Computed values

tetragonal La2Pt3CuAs4 in P-4m2
functional: r2SCAN meta-GGA
calculated bandgap energy: 0.00 eV

tetragonal Ac2HgO2 in I4/mmm
functional: r²SCAN+rVV10
interband ε_2 at 0.5 eV: 32
interband ε_2 at 0.75 eV: 15
interband ε_2 at 1 eV: 5.9
interband ε_2 at 1.25 eV: 2.6
interband ε_2 at 1.5 eV: 1.5
interband ε_2 at 2 eV: 0.73

monoclinic PdSn4P2 in P2/m
functional: r²SCAN+rVV10
λ at the reflectance dip: 460 nm
dip reflectivity R_dip: 43 %

cubic Rb2TiAt6 in Fm-3m
functional: r²SCAN + spin-orbit coupling
magnitude of the valence-band spin splitting: 0.00 meV
valence-band spin-splitting coefficient α: 0.00 eV Å
conduction-band spin splitting: 0.00 meV
k-linear conduction-band spin-splitting coefficient: 0.00 eV Å

monoclinic C11H13N2O5PZn in P21
functional: r²SCAN+rVV10
stiffness coefficient c11: 45.7 GPa
stiffness coefficient c12: 19.0 GPa
stiffness coefficient c13: 4.0 GPa
stiffness coefficient c22: 30.4 GPa
stiffness coefficient c23: 6.5 GPa
stiffness coefficient c33: 38.4 GPa

orthorhombic BaPbMnSe3 in Cmcm
functional: r²SCAN+rVV10 shifted to the HSE06 gap
long-wavelength index of refraction: 2.69
clamped-ion dielectric permittivity ε(∞): 7.23
index of refraction at 589 nm: 3.00
Δn (long-wavelength limit): 0.140
birefringence Δn at 589 nm: 0.344
direct absorption edge (α = 1 μm⁻¹): 2.21 eV

trigonal Fe4CoIr7 in P-3m1
functional: r²SCAN + spin-orbit coupling
MAE density: 10.3 MJ/m³
magnetocrystalline anisotropy energy: 2.1 meV per magnetic atom

hexagonal ScMnSn in P-62m
functional: r2SCAN meta-GGA
ΔE_f: -0.47 eV atom⁻¹

orthorhombic Pb2US4 in Pbam
functional: r²SCAN+rVV10
hole effective mass along the c axis: 3.2 m_0
hole effective mass along a: 14 m_0
hole mass along the b-axis: 23 m_0

monoclinic Sr2ScWO6 in P21/c
functional: r²SCAN+U
ΔE_f: -3.18 eV atom⁻¹

orthorhombic Sr3Pd3Sb in Cmcm
functional: r2SCAN meta-GGA
ΔE_f: -0.75 eV atom⁻¹

monoclinic Na2Cu2ThS4 in C2/m
functional: r²SCAN shifted to the HSE06 gap
refractive index at 589 nm for light polarized nearly perpendicular to the ab plane: 2.42
index of refraction for b-polarized light (589 nm): 2.60
refractive index at 589 nm in a direction 4° from the a axis: 2.72

orthorhombic Y2Co3Ga4 in Fmmm
functional: r2SCAN meta-GGA
mean Bader basin volume V_Bader of Y: 15.5 Å^3
mean Bader basin volume V_Bader of Co: 15.1 Å^3
mean Bader basin volume V_Bader of Ga: 18.5 Å^3

monoclinic LiCr3O8 in C2/m
functional: r²SCAN+U
m_e*[010]: 2.9 m_0
effective electron mass at 16° to the [101] direction: 4.3 m_0
m_e* along [10−1]: 11 m_0

tetragonal YMg2Pd2 in I4/mmm
functional: r2SCAN meta-GGA
plasma frequency: 5.16 eV
square root of the mean-square Fermi velocity: 6.80 ×10⁵ m/s
ρ_0 × λ: 13.2 ×10⁻¹⁶ Ω m²
lowest Drude plasma frequency: 5.12 eV
plasma frequency along the direction where it is highest: 5.25 eV
product of bulk resistivity and mean free path (ρ_0λ) along the optimal axis: 12.9 ×10⁻¹⁶ Ω m²

tetragonal Sc2SnO2 in I4/mmm
functional: r2SCAN meta-GGA
⟨q_Bader⟩(Sc): 1.93 e
⟨q_Bader⟩(Sn): -1.14 e
⟨q_Bader⟩(O): -1.36 e